Within PBE, cubic SrSnO<sub>3</sub> is found to have a G<sub>VRH</sub> of 87.73 GPa, a modulus of elasticity (Hill average) of 218.2 GPa, a second-order elastic constant C<sub>11</sub> of 275.4 GPa, a second-order elastic constant C<sub>12</sub> of 75.19 GPa and a second-order elastic constant C<sub>44</sub> of 80.34 GPa.
fcc Cu was studied in MEAM (force field), where its G<sub>VRH</sub> equals 51.51 GPa, its modulus of elasticity (Hill average) equals 137.9 GPa, its second-order elastic constant C<sub>11</sub> equals 176.4 GPa, its second-order elastic constant C<sub>12</sub> equals 125.2 GPa, its second-order elastic constant C<sub>44</sub> equals 82.07 GPa and its Poisson's ratio (Voigt–Reuss–Hill average) equals 0.339. Measurements on it find a shear modulus of 45 GPa (fcc), a Young's modulus of 124 GPa (fcc), a C11 of 168.3 GPa (fcc), a C12 of 121 GPa (single crystal, 300 K), a C44 of 75 GPa (from elastic measurements) and a Poisson's ratio of 0.34 (isotropic).
YHF<sub>2</sub> (space group P4/mmm, No. 123) was studied in SevenNet-0 (machine-learned potential), where its G<sub>VRH</sub> equals 28.32 GPa, its modulus of elasticity (Hill average) equals 75.57 GPa, its second-order elastic constant C<sub>11</sub> equals 191.3 GPa, its second-order elastic constant C<sub>12</sub> equals 12.54 GPa, its second-order elastic constant C<sub>13</sub> equals 22.61 GPa and its second-order elastic constant C<sub>33</sub> equals 184.5 GPa.
ordered Ta<sub>0.5</sub>Nb<sub>0.5</sub>Ni<sub>3</sub> (space group Pmm2, No. 25) was studied in SevenNet-l3i5 (machine-learned potential), where its G<sub>VRH</sub> equals 56.65 GPa, its modulus of elasticity (Hill average) equals 155.7 GPa, its Poisson's ratio (Voigt–Reuss–Hill average) equals 0.374, its longitudinal sound velocity v<sub>l</sub> (polycrystalline) equals 5.172 km/s, its polycrystalline transverse sound velocity equals 2.321 km/s and its Debye temperature Θ<sub>D</sub> from the average sound velocity equals 337.1 K.
Within PBE+U, cubic perovskite PbTiO<sub>3</sub> (started as Pm-3m) is found to have a G<sub>VRH</sub> of 96.25 GPa, a modulus of elasticity (Hill average) of 244.7 GPa, a Poisson's ratio (Voigt–Reuss–Hill average) of 0.271, a longitudinal sound velocity v<sub>l</sub> (polycrystalline) of 6.205 km/s and a polycrystalline transverse sound velocity of 3.478 km/s. Measurements on PbTiO3 (P4mm) find a Young's modulus of 81 GPa (298 K). Measurements on PbTiO3 (tetragonal perovskite, P4mm) find a Poisson's ratio of 0.2.
Within r2SCAN, ordered RbTa<sub>0.5</sub>Nb<sub>0.5</sub>O<sub>3</sub> (space group P4/mmm, No. 123) is found to have a G<sub>VRH</sub> of 132.9 GPa, a modulus of elasticity (Hill average) of 325.8 GPa, a second-order elastic constant C<sub>11</sub> of 417.2 GPa, a second-order elastic constant C<sub>12</sub> of 88.57 GPa and a second-order elastic constant C<sub>13</sub> of 88.46 GPa.
Within PBEsol, GeSi<sub>2</sub>C<sub>3</sub> (space group P3m1, No. 156) is found to have a G<sub>VRH</sub> of 171.2 GPa, a modulus of elasticity (Hill average) of 404.4 GPa, a second-order elastic constant C<sub>11</sub> of 471.6 GPa, a second-order elastic constant C<sub>12</sub> of 98.47 GPa and a second-order elastic constant C<sub>13</sub> of 63.16 GPa.
CoCdCr<sub>4</sub>O<sub>8</sub> (space group F-43m, No. 216) was studied in PET-OMat-S (machine-learned potential) (remark: not the ground state), where its G<sub>VRH</sub> equals 69.99 GPa, its modulus of elasticity (Hill average) equals 183.2 GPa, its second-order elastic constant C<sub>11</sub> equals 225.3 GPa, its second-order elastic constant C<sub>12</sub> equals 126.8 GPa, its second-order elastic constant C<sub>44</sub> equals 88.58 GPa and its Poisson's ratio (Voigt–Reuss–Hill average) equals 0.309.